First-principles data

r2SCAN predicts that Ba8ZnGa2(010) (space group C2/m) (8.6 Å film) has a workfunction of 2.40 eV. evGW0@r²SCAN gives C2N2H5Cl (space group Cmc2_1) a calculated electronic band gap of 9.46 eV. r2SCAN predicts that the (11-20) surface of Hf4C2SbAs (space group P-6m2) (8.4 Å film) has a workfunction of 3.93 eV. PBEsol+DMFT gives Nb6AlSn (space group Pm-3) a largest persistent d-electron local moment in the paramagnet of 0.194 μ_B, a largest unscreened (instantaneous) d-shell local moment of 1.745 μ_B and an effective mass enhancement of 1.132. r2SCAN gives Si substituting for P (site 1 of 2) in Al3P2Sb (space group P3m1) (1 in 18) a cell parameter a of 4.020 Å, a c-axis lattice parameter of 10.00 Å, a mean distance between the dopant and its 4 nearest neighbours of 2.412 Å and an atomic volume change ΔΩ/Ω0 of 0.206 %. r2SCAN predicts that the (110) surface of Pt2PdB (space group Cmcm) (9.7 Å film) has a surface energy of 1.73 J m-2. r2SCAN gives the (10-10) surface of CaPd4Ga2Al (space group R-3m) (5.0 Å film) (remark: doubtful) a mean density of states in a window of roughly ±0.2 eV centred on EF of 0.370 states/eV per atom. PBEsol gives MnCoPtGa(110) (space group F-43m) (6.3 Å film) an average distance from each atom to its closest neighbor of 2.500 Å, a slab thickness d between the centres of the outermost atoms of 4.386 Å and a closest atom–atom distance of 2.393 Å. vdW-DF-C09 gives mercury replacing indium (Hg_{In}) (site 3 of 4) in In4Ga3As7 (space group Cm) (1 in 12) (remark: doubtful: it includes the strain energy of another functional's geometry) a substitutional energy of 0.92 eV. r2SCAN predicts that bismuth replacing cobalt (Bi_{Co}) in MnCoGe (space group P6_3/mmc) (1 in 12) has a mean density of states in a window of roughly ±0.4 eV centred on EF of 0.420 states/eV per atom, a spin polarization P close to the Fermi level of 3.83 %, a net spin magnetisation per cell of 51.11 μ_B and a highest spin magnetic moment among all atomic sites of 3.774 μ_B. LDA gives Cu3Al4(11-20) (space group R3m) (6.8 Å film) (remark: doubtful: it includes the strain energy of another functional's geometry) a surface energy of 1.34 J m-2. HSE06 predicts that a (100) slab of HfWTi2O8 (about 10 Å thick ({100} on the underlying tetragonal axes), with Se for the outermost O) has a magnetic moment per atom of 0.22 Bohr magnetons per atom.